Calculated properties

GaN, nitrogen-on-gallium antisite defect, charge +3, Cs symmetry, local vibrational mode: the 2nd highest of 6 | PBEsol at r2SCAN's lattice | mode frequency (harmonic) 923 cm-1
amorphous gallium zinc oxide with an atomic Ga:Zn ratio of 5:1, Zn atom (bonded to 4 O at 1.92 to 2.13 Å), defect-free, quenched sample 6 | r2SCAN (remark: such values missed their lab check; a learned potential made the glass) | ⁶⁷Zn NQCC (C_Q) 23.4 MHz | EFG asymmetry parameter η 0.74
Ta2C (No. 164), iridium diffusing by the vacancy mechanism, on Ta's site, paired with a vacancy of Ta | PBEsol on r2SCAN geometries (remark: the same calculation in r2SCAN missed its lab check) | Q at fixed vacancy concentration 2.01 eV
ordered Hf0.5Zr0.5O2 (No. 7), tungsten incorporated on the hafnium sublattice neighboring a hydrogen interstitial, net spin 1 μB at charge 0 and 2 μB at charge -1, in a metastable form at charge 0 | HSE06 (remark: the host also self-traps holes; such values missed their lab check) | PL band width W(0 K) for hole capture by the -1 state 0.53 eV
CpIr(CO)2/purge/O3/purge sequence for thermal Ir ALD on Ir(111), doses: 10 Pa for 2 s then 100 Pa for 10 s, with 5 s purges | a mean-field microkinetic model on RPBE//rev-vdW-DF2 (worse than guessing on published processes) (remark: this model missed its lab check; the precursor already loosens a ligand as it lands; the model has no sink for the precursor's carbon, so any that stays limits growth; saturation is unsure, as dense layers rebuild the surface; etching, with solid C favoured; that may be false, as this functional puts deposition too far uphill; etching may be this functional's error) | net per-cycle Ir growth at 100 °C -1.6 atoms/nm²
amorphous In-Ga-Zn oxide (In:Ga:Zn = 1:4:1), O atom (bonded to 1 In, 1 Ga and 1 Zn; 3.69 Å from the defect) at interstitial H (charge +1; as a hydroxyl; nearest metals Ga at 2.4 Å, In at 2.8 Å, Ga at 2.8 Å, Ga at 3.0 Å and In at 3.1 Å) | LAK on r2SCAN geometries (remark: such values missed their lab check; a learned potential made the glass) | nuclear quadrupole coupling constant C_Q of ¹⁷O 5.69 MHz
anatase TiO2 (I41/amd), vacancy of Ti, net spin 1 μB at charge -1 and 0 μB at charge -2, in a metastable form at charge -2 | HSE06 (remark: one charge is never the lowest (negative U); such energies were too low in their lab check) | optical ionization energy (vertical) for electron detrapping from charge -2 2.89 eV
amorphous Si40O70 cell representing SiOₓ at x = 1.75, reaction Si-O + HBr → Si-Br + H-O of one molecule with one Si-O bond, lowest found in a search over such bonds | r2SCAN+rVV10 (remark: barely checked against measurements; the glass is a bond-switching model; probably about 0.2 eV too low, to judge by coupled cluster on molecules) | energy of the transition state with respect to the separated reactants (free molecule and glass) 0.30 eV
the reaction SiH2I2* → SiHI2* + H* on Si/Ti-terminated Ti5Si3(0001) | harmonic transition-state theory on RPBE//rev-vdW-DF2 (remark: the program warned about an electronic state; an adsorbate has partly split; the barrier may be too low, as DFT didn't follow the whole path; it probably has a faster way to split) | log10 of the rate constant of the forward reaction in s⁻¹ at 200 °C 9.4 | log10 of the rate constant of the forward reaction in s⁻¹ at 300 °C 10.0 | log10 of the rate constant of the forward reaction in s⁻¹ at 400 °C 10.5
amorphous indium gallium oxide with an atomic In:Ga ratio of 1:5, O atom (bonded to 3 Ga; 2.76 Å from the defect) at interstitial H (charge -1; as H on metal; nearest metals Ga at 1.5 Å, Ga at 2.7 Å, Ga at 2.9 Å, In at 3.2 Å and Ga at 3.3 Å) | LAK on r2SCAN geometries (remark: such values missed their lab check; a learned potential made the glass; usually not the lowest form at this charge; includes a lasting rearrangement of the glass) | nuclear quadrupole coupling constant C_Q of ¹⁷O 5.67 MHz
amorphous Ga-Zn oxide (Ga:Zn = 1:5), O atom (bonded to 4 Zn; 3.70 Å from the defect) at interstitial H (charge +1; as a hydroxyl; nearest metals Zn at 2.3 Å, Zn at 2.4 Å, Zn at 2.4 Å, Ga at 2.6 Å and Zn at 3.1 Å) | LAK on r2SCAN geometries (remark: such values missed their lab check; a learned potential made the glass; includes a lasting rearrangement of the glass) | nuclear quadrupole coupling constant C_Q of ¹⁷O -1.33 MHz
pristine β-Si3N4(0001), surface Si atom (bonded to 3 N, and to Cl of the adsorbate; 0.3 Å below the adsorbate-free surface's top heavy atom) beside reacted SiHCl3 (split into Cl2HSi (on N and Si) and Cl (on Si)), coverage 0.67 per nm² | PBEsol ΔSCF on r2SCAN+rVV10 geometries (remark: its lab check passed, but had no case like this; the surface is metastable, as it has a lower form; other products may be lower) | Si 2p3/2 BE (vs. E_vac of the adsorbate-free surface, one-point calibration to experiment) 107.20 eV | Si 2p3/2 core-level shift with respect to the substrate line 0.48 eV